r²SCAN with spin–orbit coupling predicts that LiHgBr3 in Cmc21 has a r2SCAN+SOC band gap of 2.16 eV. r²SCAN with spin–orbit coupling gives K2Ti2S5 in C2/c a r2SCAN+SOC band gap of 1.49 eV. r²SCAN with spin–orbit coupling predicts that Cs2RbYCl6 in Pmmn has a r2SCAN+SOC band gap of 5.70 eV. r²SCAN with spin–orbit coupling gives NbICl3 in Immm a r2SCAN+SOC band gap of 1.22 eV. r²SCAN with spin–orbit coupling predicts that TlGeBrF2 in P21/m has a r2SCAN+SOC band gap of 3.20 eV. r²SCAN with spin–orbit coupling predicts that Cs4Ca3H10 in I4/mmm has a r2SCAN+SOC band gap of 3.46 eV. r²SCAN with spin–orbit coupling predicts that Cs4BeH6 in Cm has a r2SCAN+SOC band gap of 3.44 eV. r²SCAN with spin–orbit coupling gives CsTaI6 in C2/c a r2SCAN+SOC band gap of 0.85 eV. r²SCAN with spin–orbit coupling gives C7H11N3O in P21/m a r2SCAN+SOC band gap of 4.35 eV. r²SCAN with spin–orbit coupling gives Re3S4Cl in P21/c a r2SCAN+SOC band gap of 1.86 eV. r²SCAN with spin–orbit coupling predicts that KTlO2 in R-3m has a r2SCAN+SOC band gap of 1.25 eV. r²SCAN with spin–orbit coupling gives Na2Y2HfS6 in C2/m a r2SCAN+SOC band gap of 2.36 eV.